Computed values

## Sr₂NbZrO₆ (space group #123)
PBE results
density of states within about 0.2 eV of the Fermi level: 0.216 states/eV per atom